compound & method & remark & result \\
\hline
Fm-3m Ag(110) on Cc Cu2GeSe3(010) & r²SCAN+rVV10 & this method failed a lab check: work of separation & work of separation W_sep 1.19 J/m² \\
Pm-3m CuAu3(110) on Pna21 CdP2(100) & r²SCAN+rVV10 & this method failed a lab check: work of separation & work of separation W_sep 1.65 J/m² \\
Fm-3m TiN(100) on Immm Li2PdO2(001) & r²SCAN+rVV10 & this method failed a lab check: work of separation & work of separation W_sep 1.50 J/m² \\
monoclinic HfS3(001)/cubic Tm2O3(110) interface & r²SCAN+rVV10 & - & work of separation W_sep 0.530 J/m²; minimum distance across the interface d_min 2.96 Å; interface dipole potential step ΔV -0.0612 eV \\
hexagonal MoS2(0001)/hexagonal GaN(0001)A interface & r²SCAN+rVV10 & - & work of separation W_sep 0.634 J/m²; minimum distance across the interface d_min 1.59 Å; interface dipole potential step ΔV 0.0874 eV \\
cubic Mg2GeO4(110)/orthorhombic LaScO3(001) interface & r²SCAN+rVV10 & - & work of separation W_sep 2.97 J/m²; minimum distance across the interface d_min 1.79 Å; interface dipole potential step ΔV 1.61 eV \\
cubic Rb2PbCl6(110)/tetragonal CuGaS2(110) interface & r²SCAN+rVV10 & - & work of separation W_sep 0.637 J/m²; minimum distance across the interface d_min 2.19 Å; interface dipole potential step ΔV 1.04 eV \\
cubic CuAu3(100)/tetragonal Ba4As2O(001) interface & r²SCAN+rVV10 & this method failed a lab check: work of separation & work of separation W_sep 1.68 J/m² \\
tetragonal ZrS(001)/monoclinic Y2MoO6(100) interface & r²SCAN+rVV10 & this method failed a lab check: work of separation & work of separation W_sep 0.905 J/m² \\
rhombohedral Ga2O3(01-12)/orthorhombic BiGaO3(001) interface & r²SCAN+rVV10 & - & work of separation W_sep 1.53 J/m²; minimum distance across the interface d_min 1.82 Å; interface dipole potential step ΔV -1.62 eV \\
rhombohedral HgIn(11-20)/tetragonal NbRu(101) interface & r²SCAN+rVV10 & - & work of separation W_sep 2.55 J/m²; minimum distance across the interface d_min 2.84 Å; work function of HgIn minus that of NbRu -0.425 eV \\
cubic TiN(100)/tetragonal HfH2(101) interface & r²SCAN+rVV10 & - & work of separation W_sep 2.02 J/m²; minimum distance across the interface d_min 1.98 Å; work function of TiN minus that of HfH2 -0.994 eV \\
cubic YIr2(111)/orthorhombic Mo2C(010) interface & r²SCAN+rVV10 & - & work of separation W_sep 4.13 J/m²; minimum distance across the interface d_min 2.09 Å; work function of YIr2 minus that of Mo2C -0.200 eV \\
monoclinic TaSb2(20-1)/cubic LaMg(100) interface & r²SCAN+rVV10 & - & work of separation W_sep 2.19 J/m²; minimum distance across the interface d_min 3.03 Å; work function of TaSb2 minus that of LaMg 2.42 eV \\
HfO2(001) (Pbca)/cubic Cs2ZrCl6(100) interface, coincidence cell 2 & r²SCAN+rVV10 & - & work of separation W_sep 0.190 J/m²; minimum distance across the interface d_min 3.07 Å; interface dipole potential step ΔV 0.510 eV \\
Fm-3m SrF2(110) on Pbam PbZrO3(001) & r²SCAN+rVV10 & - & work of separation W_sep 0.931 J/m²; minimum distance across the interface d_min 2.27 Å; interface dipole potential step ΔV -1.26 eV \\
orthorhombic LaYO3(100)/tetragonal AgInSe2(110) interface & r²SCAN+rVV10 & - & work of separation W_sep 1.08 J/m²; minimum distance across the interface d_min 2.07 Å; interface dipole potential step ΔV -1.14 eV \\
P-4m2 InGaSb2(112) [zincblende (110)] on Pmmm KAuO2(010) & r²SCAN+rVV10 & - & work of separation W_sep 0.278 J/m²; minimum distance across the interface d_min 3.41 Å; interface dipole potential step ΔV 1.37 eV \\
P63/mmc BN(0001) on P-4m2 AlInAs2(100) [zincblende (110)] & r²SCAN+rVV10 & - & work of separation W_sep 0.263 J/m²; minimum distance across the interface d_min 3.41 Å; interface dipole potential step ΔV -0.311 eV \\
I4/mmm In(001) on I4/mcm Hf2Si(001) & r²SCAN+rVV10 & - & work of separation W_sep 2.61 J/m²; minimum distance across the interface d_min 2.96 Å; work function of In minus that of Hf2Si -0.322 eV \\
Pmmm KAuO2(011) on I-42d CuInSe2(101) & r²SCAN+rVV10 & - & work of separation W_sep 0.726 J/m²; minimum distance across the interface d_min 2.22 Å; interface dipole potential step ΔV -0.609 eV \\
cubic Al(100)/monoclinic ZrSe3(001) interface & r²SCAN+rVV10 & this method failed a lab check: work of separation & work of separation W_sep 0.777 J/m² \\
orthorhombic NbB(010)/tetragonal Ir3Si(001) interface & r²SCAN+rVV10 & - & work of separation W_sep 5.74 J/m²; minimum distance across the interface d_min 2.50 Å; work function of NbB minus that of Ir3Si -1.47 eV \\
Fm-3m LiF(100) on P63/mmc MgMoN2(10-12) & r²SCAN+rVV10 & - & work of separation W_sep 0.701 J/m²; minimum distance across the interface d_min 2.05 Å; interface dipole potential step ΔV -1.47 eV \\